DFT results

Task: estimate the HSE06 with spin–orbit coupling result for electron transport in β-bismuth triborate (No. 14) (remark: The electrons are so heavy that they may hop rather than move in bands, which the calculation assumes).
Answer: absolute Seebeck coefficient S(T = 900 K) at doping level N = 1e+18 cm⁻³ -792 uV/K, absolute Seebeck coefficient S(T = 900 K) at doping level N = 1e+19 cm⁻³ -594 uV/K, absolute Seebeck coefficient S(T = 900 K) at doping level N = 1e+20 cm⁻³ -395 uV/K and absolute Seebeck coefficient S(T = 900 K) at doping level N = 1e+21 cm⁻³ -190 uV/K

Q: What does r2SCAN with spin–orbit coupling give for electron transport in InB$_{3}$O$_{6}$ (No. 5)?
A: The absolute Seebeck coefficient S(T = 600 K) at doping level N = 1e+18 cm⁻³ is -521 uV/K, the absolute Seebeck coefficient S(T = 600 K) at doping level N = 1e+19 cm⁻³ is -325 uV/K and the absolute Seebeck coefficient S(T = 600 K) at doping level N = 1e+20 cm⁻³ is -145 uV/K.

Q: What does r2SCAN meta-GGA give for Sc$_{3}$SiSe$_{2}$ (No. 15)?
A: The rms displacement of Sc along the a axis at 298 K is 0.085 Å, the rms displacement u$_{rms}$ of Sc along [010] at T = 298 K is 0.084 Å, the root mean square atomic displacement (Sc, ∥ c, 298 K) is 0.086 Å, the rms displacement of Si along the a axis at 298 K is 0.078 Å, the rms displacement u$_{rms}$ of Si along [010] at T = 298 K is 0.077 Å and the root mean square atomic displacement (Si, ∥ c, 298 K) is 0.078 Å.

Q: What does r2SCAN meta-GGA give for RbLaF4 (Pnma)?
A: The averaged Rb self-IFC is 52 N/m, the averaged La self-IFC is 225 N/m and the averaged F self-IFC is 73 N/m.

Task: estimate the r2SCAN meta-GGA result for Ba$_{2}$CuScO$_{4}$ (No. 123).
Answer: convex hull distance ΔE$_{hull}$ 0.0 meV/atom, cohesive energy of the solid 5.72 eV/atom and density 5.47 g/cm^3

Q: What does r2SCAN meta-GGA give for Y$_{4}$RuCd (No. 216) (remark: without LO-TO splitting)?
A: The top zone-centre optical mode is 181 1/cm.

Q: What does HSE06 with spin–orbit coupling give for positive charge carriers (holes) in La$_{4}$N$_{2}$S$_{3}$ (No. 58)?
A: The absolute Seebeck coefficient S(T = 600 K) at doping level N = 1e+18 cm⁻³ is 634 uV/K, the absolute Seebeck coefficient S(T = 600 K) at doping level N = 1e+19 cm⁻³ is 436 uV/K, the absolute Seebeck coefficient S(T = 600 K) at doping level N = 1e+20 cm⁻³ is 239 uV/K and the absolute Seebeck coefficient S(T = 600 K) at doping level N = 1e+21 cm⁻³ is 77 uV/K.

Q: What does r2SCAN meta-GGA give for YBO$_{3}$ (yttrium borate) (No. 63) (absolute temperature 300 K)?
A: The force from third-order IFCs as % of that from second-order IFCs at classical thermal displacements is 11, the percentage contribution of four-phonon processes to the scattering of heat-carrying phonons is 4 and the coherences' conductivity κ$_{C}$ as a percentage of total lattice thermal conductivity is 5.

Task: estimate the r2SCAN+rVV10 result for Ca$_{2}$CdSb$_{2}$ (No. 62).
Answer: rms displacement of Ca along the a axis at 298 K 0.164 Å, rms displacement u$_{rms}$ of Ca along [010] at T = 298 K 0.108 Å, root mean square atomic displacement (Ca, ∥ c, 298 K) 0.115 Å, rms displacement of Cd along the a axis at 298 K 0.127 Å, rms displacement u$_{rms}$ of Cd along [010] at T = 298 K 0.108 Å and root mean square atomic displacement (Cd, ∥ c, 298 K) 0.119 Å

Q: What does r2SCAN+rVV10 give for LaZnSbS (No. 166) (absolute temperature 300 K)?
A: The frequency ω at which the normalized cumulative κ$_{L}$ of 100 nm grains reaches 50% is 48 1/cm and the frequency ω at which the normalized cumulative κ$_{L}$ of 100 nm grains reaches 90% is 110 1/cm.

Task: estimate the HSE06 with spin–orbit coupling result for positive charge carriers (holes) in NbRhSi (No. 62).
Answer: largest ratio of power factor to scattering time at 300 K 0.77 ×10¹⁰ W/(m K² s), largest ratio of power factor to scattering time at 600 K 1.6 ×10¹⁰ W/(m K² s) and largest ratio of power factor to scattering time at 900 K 2.9 ×10¹⁰ W/(m K² s)

Task: estimate the r2SCAN meta-GGA result for CsMgF3 (Pm-3m).
Answer: highest polar LO phonon frequency 436 1/cm

Task: estimate the HSE06 with spin–orbit coupling result for holes in Cu2ZnGeTe3S (Cm).
Answer: largest ratio of power factor to scattering time at 300 K 9.5 ×10¹⁰ W/(m K² s), largest ratio of power factor to scattering time at 600 K 32 ×10¹⁰ W/(m K² s) and largest ratio of power factor to scattering time at 900 K 56 ×10¹⁰ W/(m K² s)

Task: estimate the HSE06 hybrid DFT result for olivine-type CaYGaO$_{4}$ (No. 62).
Answer: optical permittivity ε$_{opt}$ 3.25, refractive index 1.80, n$_{max}$ − n$_{min}$ 0.005, normal-incidence reflectivity from ε$_{∞}$ 0.082 and electronic dipole polarizability 10.1 Å³ per formula unit

As measured, TiN (Fm-3m) has a bulk modulus of 318 GPa (rock-salt).
Task: estimate the r2SCAN meta-GGA result for rock-salt TiN (Fm-3m).
Answer: pressure coefficient of the highest-frequency mode 3.7 cm-1/GPa, Grüneisen constant of the highest-frequency vibration 2.10, min. Grüneisen γ (modes ≥ 50 cm-1) 2.1 and bulk modulus (K) 296 GPa

Q: What does r2SCAN meta-GGA give for CsZn2HP2O8 (#64)?
A: The convex hull distance ΔE$_{hull}$ is 0.0 meV/atom, the cohesive energy of the solid is 4.68 eV/atom and the density is 3.69 g/cm^3.